{"formula": "uncovered MgO(100)", "case": "band of the rock of CH3 bonded to Mg and Si (mixed with the rock of CH3 bonded to Si; the higher in wavenumber of 2 such; one mode per cell) at the reacting site after the step SiMe3(NMe2) → SiMe3* + NMe2*, 1.4 nm² supercell", "xc": "r²SCAN+rVV10", "remark": "the product may have lower forms", "share of the named motion in the band [%]": 48}
{"formula": "In-Zn-O in the amorphous phase (In:Zn at. ratio 5:1)", "case": "In atom (bonded to 6 O at 2.11 to 2.38 Å), defect-free, melt-quenched sample 5", "xc": "HSE06 on r²SCAN geometries", "remark": "such values missed their lab check, which had only other elements; a learned potential made the glass", "quadrupole coupling C_Q of ¹¹⁵In [MHz]": 168}
{"formula": "4H-silicon carbide", "sg": "P6₃mc", "case": "Be substituting for Si (Be_Si), 4H polytype, charge -1, spin 1/2, on the hexagonal site of Si, about Cs symmetry, nucleus: C with 1 Be at 1.83 Å and 3 Si at 1.84 to 1.85 Å, 3.23 Å from the atom with the most spin", "xc": "r²SCAN on HSE06 geometries", "net spin on the atom (in its Voronoi cell) [electrons]": 0.032}
{"formula": "first transition state in the aqueous cleavage of the Si-O bond of Si(CH2CH2CF3)(CH3)2-OSiH3 (a cluster model of a silylated oxide or low-k film) by acid hydrolysis with H3O⁺", "case": "3 further explicit waters, etchant at 1 mol/L, associative path; at this point: Si-O forms and H transfer", "xc": "B3LYP-D4/C-PCM", "Si-O distance (bond to the leaving group) [Å]": 1.892, "magnitude of the imaginary frequency [cm-1]": 108, "Si-O distance (forming bond) [Å]": 2.271, "angle between the forming bond and the bond to the leaving group [degrees]": 178}
{"formula": "diffusion of Ti along the (11-24)[1-100] symmetric tilt GB in hcp Ru", "xc": "DFT (PBEsol)", "remark": "the same calculation in r2SCAN missed its lab check", "activation energy including any defect formation (along [1-100]) [eV]": 3.04, "activation energy including any defect formation (along [22-4-3]) [eV]": 2.82, "activation energy in the easiest direction minus the bulk's [eV]": -2.50, "activation energy in the easiest direction minus the bulk's, plus the segregation energy [eV]": -2.93}
{"formula": "amorphous In-Ga oxide (In:Ga = 1:2)", "case": "Ga atom (bonded to 4 O; 2.94 Å from the defect) at interstitial H (charge -1; as H on metal; nearest metals In at 1.8 Å, In at 2.0 Å, Ga at 2.7 Å, Ga at 2.9 Å and Ga at 3.0 Å)", "xc": "r2SCAN meta-GGA", "remark": "not checked against measurements; a learned potential made the glass; usually not the lowest form at this charge; without the cell's charged background, about 0.2 eV higher per unit of positive charge; with the core hole its sign may differ", "initial-state Ga 1s binding-energy shift (relative to its element's mean in the defect-free film) [eV]": 0.16, "initial-state Ga 1s binding-energy shift (relative to the same atom without the defect) [eV]": -0.35}
{"formula": "tungsten mononitride", "sg": "Pm-3m", "case": "O hopping between interstitial positions, host N pushed off its site and replaced by O in the relaxed initial state", "xc": "r²SCAN+rVV10 on rescaled r²SCAN geometries", "remark": "not checked against measurements; the lowest interstitial has a host atom off its site, which may take a high barrier to reach; in the undisturbed crystal it would dissolve less, bind to vacancies much more strongly and perhaps move faster; the barrier for three-dimensional diffusion is at rougher settings; one hop wasn't confirmed by a DFT saddle, so a barrier may be higher; a lower path may have been missed; reaching this path from the most stable site may cost more", "migration barrier for diffusion in three dimensions (without zero-point energy) [eV]": 5.85, "migration barrier for diffusion in three dimensions (with zero-point energy from r2SCAN) [eV]": 5.84}
{"formula": "gaseous PH2(OEt)", "case": "name: ethoxyphosphine", "xc": "binary-encounter-Bethe (BEB) theory on G0W0 levels//ωB97X-D3(BJ)", "remark": "this method missed its lab check", "peak total electron-impact ionization cross section [Å²]": 11.7}
{"formula": "bare Ni(111)", "case": "ordered monolayer of the thiol C11H25NS (R-SH → RS* + ½ H2, R = 11-aminoundecyl), 3.85 molecules per nm², 1 per cell", "xc": "r²SCAN+rVV10 on rev-vdW-DF2 geometries", "remark": "this kind of calculation missed its lab check; such changes were mostly too negative", "change in work function on coating [eV]": -2.34}
{"formula": "hafnium silicate", "sg": "I4₁/amd", "case": "B–B defect pair (B_Si–B_Si), charge -1, spin 1/2, about C1 symmetry, nucleus: O with 1 B at 1.50 Å and 2 Hf at 2.08 to 2.22 Å, 2.86 Å from the atom with the most spin", "xc": "DD-PBE0 on HSE06 geometries", "remark": "this charge is never the stable one", "isotropic ¹⁷O hyperfine coupling a [MHz]": -4.32, "axial ¹⁷O hyperfine coupling b (A∥ = a + 2b) [MHz]": -4.63, "quadrupole coupling eQVzz/h of ¹⁷O [MHz]": -3.67, "net spin on the atom (in its Voronoi cell) [electrons]": 0.024}
{"formula": "amorphous Ga-Zn oxide (Ga:Zn = 2:1)", "case": "Ga atom (with a share of the trapped electrons; neighbours O at 1.87, 1.97 and 1.98 Å; nearest metal Zn at 2.60 Å; 1.54 Å from the defect) at an O vacancy with one H 2.0 Å away (charge -1; as H on metal; the missing O was bonded to 2 Ga and 2 Zn; the metals nearest to the vacant site are Ga at 1.5 Å, Zn at 1.6 Å, Ga at 2.0 Å, Zn at 2.7 Å and Zn at 2.8 Å)", "xc": "r2SCAN meta-GGA", "remark": "a learned potential made the glass; metals trap two of the electrons", "gain of s electrons in the atom's sphere (relative to the same atom without the defect)": 0.16}
{"formula": "β-Si3N4(0001) with 6.0 NH2 and 6.0 NH per nm²", "case": "O atom (in a molecule with no bond to the surface; bonded to C and Si; one of 4 alike) of intact adsorbed Si(OEt)4, coverage 0.67 per nm²", "xc": "r²SCAN+rVV10", "bond length O-C [Å]": 1.43, "bond length O-Si [Å]": 1.63, "height above the adsorbate-free surface's top heavy atom [Å]": 5.0}
{"formula": "diamond cubic silicon", "sg": "Fd-3m", "case": "Al–O defect pair (Al_Si–Oᵢ), total spin moment of 0 μB in the +1 charge state and 1 μB in the 0 charge state", "xc": "HISS", "remark": "one charge is never the lowest (negative U); from an extrapolated curve; such values missed their lab check", "relaxation energy (charge +1, from the geometry of charge 0) [eV]": 0.80, "relaxation energy (charge 0, from the geometry of charge +1) [eV]": 1.10}
{"formula": "niobium", "sg": "Im-3m", "case": "(211) cleavage, fracture between adjacent planes of atoms initially 1.35 Å apart", "xc": "r²SCAN+rVV10 on r²SCAN geometries", "remark": "not checked against measurements; r2SCAN probably overstates the clean faces' magnetism", "relaxed work of separation (both faces together, in the 1×1 cell) [J/m²]": 5.59, "rigid work of separation (both faces together, unrelaxed) [J/m²]": 5.88, "peak traction (in rigid separation, estimated at r2SCAN's peak opening) [GPa]": 29.0}
{"formula": "monoclinic zirconia", "sg": "P2₁/c", "case": "Al–H defect pair (Al_Zr–Hᵢ), charge -1, spin 1/2, about C1 symmetry, nucleus: Zr with 7 O at 2.05 to 2.30 Å, 5.79 Å from the atom with the most spin", "xc": "PBEsol on HSE06 geometries", "remark": "hardly checked against measurements for such a metal; this charge is never the stable one; the orbital term is left out, and may be large; the isotropic part lacks core polarization", "axial ⁹¹Zr hyperfine coupling b (A∥ = a + 2b) [MHz]": 0.56}
{"formula": "scandium trialuminide", "sg": "Pm-3m", "case": "free-standing (110) slab, 0.72 nm thick,, conduction along [001] at 300 K, ordered array of 4.2 oxygen adatoms per nm² on the upper face of 5 atomic layers ending in aluminum on both sides", "xc": "RPBE on rescaled r²SCAN geometries", "remark": "not checked against measurements", "ratio to the bulk's conductivity (at the same constant relaxation time)": 0.406}
{"formula": "aqueous-phase H₃PO₄ attack cleaving the W–N linkage of the WO₂(OH)-NHWO₂OH cluster representing an oxidized tungsten nitride surface", "case": "3 additional explicit H₂O, etchant at 1 mol L⁻¹, path starting with binding of the new group at the metal center", "xc": "LC-ωPBE-D3(BJ)/SMD//B3LYP-D4", "remark": "this method missed its lab check; the change with temperature is unreliable; the vibrations don't confirm a saddle; the metal has fewer neighbors than in many solids, so may react far more easily than its film; the metal may hold too few waters; ωB97M-V's barriers on metals are below measured ones; forms with a further bridge, which can be much lower, were left out", "log10 of the Eyring rate per bond in s⁻¹ (80 °C, 1 mol/L of etchant)": 7.9, "log10 of the Eyring rate per bond in s⁻¹ (160 °C, 1 mol/L of etchant)": 9.0}
{"formula": "vacancy on the P site near the interface of HfO₂ and In-terminated InP (001)", "case": "2.0 Å into the InP from interface 2, the lower cation-terminated (001) face of InP against HfO2, at a site bonded to 4 In, Fermi level at the VBM of InP, against black P", "xc": "HSE06 hybrid DFT", "remark": "one site in one model; the defect moves or rebonds away from this site; not converged with the cell's size; not checked against measurements", "formation energy (charge -3) [eV]": 7.29}
{"formula": "2H-molybdenum disulfide", "sg": "P6₃/mmc", "case": "C–C defect pair (C_S–C_S), 2H polytype, at the measured lattice, charge 0, D3h symmetry, local vibrational mode: the 3rd highest of 5, shared by the defect's C and C, 2-fold degenerate", "xc": "r2SCAN meta-GGA", "isotope shift of the harmonic wavenumber (¹³C in place of ¹²C at both of the defect's C) [cm-1]": -24.3}
{"formula": "Co(CO)4 adsorbed on Al/Co-terminated CoAl(110) precovered with 14.3 Al per nm²", "case": "0.91 nm² cell", "xc": "r²SCAN+rVV10//rev-vdW-DF2", "remark": "the same calculation in rev-vdW-DF2 missed its lab check on clean surfaces; an adsorbed state may be short-lived; it may split as it lands; the clean surface was searched harder than the layer; the slab's lower magnetic state isn't used", "change in adsorption energy from the clean surface (positive if weaker) [eV]": 1.62}
{"formula": "Hf₀.₅Zr₀.₅O₂ (polar orthorhombic, Pca2_1) co-doped with Gd on 6.25% and Ti on 3.12% of cation sites, with charge-compensating vacancies on 1.56% of the O sublattice", "case": "unstressed, disorder represented by a single Zr₁₅Hf₁₄Gd₂TiO₆₃ quasirandom cell", "xc": "r²SCAN+rVV10", "mean Born effective charge of Gd [e]": 4.07, "mean Born effective charge of Hf [e]": 5.23, "mean Born effective charge of Zr [e]": 5.33, "mean Born effective charge of Ti [e]": 4.90, "mean Born effective charge of O [e]": -2.64}
{"formula": "amorphous 1:3:2 indium-gallium-zinc oxide", "case": "O atom (bonded to 2 Ga and 1 Zn at 1.83 to 1.92 Å) (the higher in coupling of 2 such), defect-free, melt-quenched sample 8", "xc": "r2SCAN meta-GGA", "remark": "such values missed their lab check; a learned potential made the glass", "quadrupole coupling C_Q of ¹⁷O [MHz]": 5.98, "field-gradient asymmetry η": 0.38}
{"formula": "ordered Hf₀.₅Zr₀.₅O₂", "sg": "Pc", "case": "Al–H defect pair (Al_Zr–Hᵢ), polar orthorhombic phase, Hf and Zr in alternate (001) planes, charge -1, spin 1/2, about C1 symmetry, nucleus: O with 2 Zr at 2.11 to 2.30 Å and 2 Hf at 2.13 to 2.17 Å, 2.3 Å from the atom with the most spin", "xc": "PBEsol on HSE06 geometries", "remark": "this charge is never the stable one", "isotropic ¹⁷O hyperfine coupling a [MHz]": -4.13, "axial ¹⁷O hyperfine coupling b (A∥ = a + 2b) [MHz]": -5.65, "quadrupole coupling eQVzz/h of ¹⁷O [MHz]": -0.94, "net spin on the atom (in its Voronoi cell) [electrons]": 0.075}
{"formula": "gas-phase oxidative addition Rh(C₂H₄)(acac) + GeH₄ → RhH(C₂H₄)(GeH₃)(acac), acac = pentane-2,4-dionate", "case": "acac: acetylacetonate", "xc": "r²SCAN-D4//ωB97X-D3(BJ)", "remark": "the same calculation in ωB97M-V missed its lab check on transition metals' reaction enthalpies; the bond is only partly broken in the product", "reaction enthalpy at 298 K [kJ/mol]": -162.6}